Computed values

crystal, symmetry, functional, result
tantalum pentoxide, "Pbam, no. 55", DFT (r2SCAN), EFG tensor eigenvalue Vzz for Ta 28.8 ×10²¹ V/m²; electric field gradient asymmetry η at the tantalum nucleus 0.10; magnitude of the Ta quadrupole coupling constant 2204 MHz; highest NQR transition frequency for Ta 472 MHz
Co2Ta9S6, P-62m, DFT (r2SCAN), EFG tensor eigenvalue Vzz for Co 2.54 ×10²¹ V/m²; electric field gradient asymmetry η at the cobalt nucleus 0.27; magnitude of the Co quadrupole coupling constant 25.8 MHz; highest NQR transition frequency for Co 5.49 MHz
LaAgSn, "P-6m2, no. 187", DFT (r2SCAN), EFG tensor eigenvalue Vzz for Sn 7.66 ×10²¹ V/m²; electric field gradient asymmetry η at the tin nucleus 0.00
SrMnNpO5, "P-1, no. 2", r²SCAN+U, EFG tensor eigenvalue Vzz for Sr 7.07 ×10²¹ V/m²; electric field gradient asymmetry η at the strontium nucleus 0.55; magnitude of the Sr quadrupole coupling constant 52.2 MHz; highest NQR transition frequency for Sr 8.48 MHz; EFG tensor eigenvalue Vzz for Mn -4.72 ×10²¹ V/m²; electric field gradient asymmetry η at the manganese nucleus 0.88
Ba3Ga2Al3, "Cmcm, no. 63", DFT (r2SCAN), EFG tensor eigenvalue Vzz for Ga 3.61 ×10²¹ V/m²; electric field gradient asymmetry η at the gallium nucleus 0.17; magnitude of the Ga quadrupole coupling constant 14.9 MHz; highest NQR transition frequency for Ga 7.50 MHz
NaYGe2Br8, "P-1, no. 2", r²SCAN+rVV10, EFG tensor eigenvalue Vzz for Na 0.47 ×10²¹ V/m²; electric field gradient asymmetry η at the sodium nucleus 0.50; magnitude of the Na quadrupole coupling constant 1.18 MHz; highest NQR transition frequency for Na 0.616 MHz; EFG tensor eigenvalue Vzz for Y -1.75 ×10²¹ V/m²; electric field gradient asymmetry η at the yttrium nucleus 0.75
TaV2Ru3, P4/mmm, DFT (r2SCAN), EFG tensor eigenvalue Vzz for Ta -5.09 ×10²¹ V/m²; electric field gradient asymmetry η at the tantalum nucleus 0.00; magnitude of the Ta quadrupole coupling constant 390 MHz; highest NQR transition frequency for Ta 83.7 MHz; EFG tensor eigenvalue Vzz for V 1.57 ×10²¹ V/m²; electric field gradient asymmetry η at the vanadium nucleus 0.00
LaCeN2I, "P2_1/m, no. 11", r²SCAN+rVV10, EFG tensor eigenvalue Vzz for La 12.3 ×10²¹ V/m²; electric field gradient asymmetry η at the lanthanum nucleus 0.19; magnitude of the La quadrupole coupling constant 61.3 MHz; highest NQR transition frequency for La 13.1 MHz; EFG tensor eigenvalue Vzz for Ce 21.4 ×10²¹ V/m²; electric field gradient asymmetry η at the cerium nucleus 0.10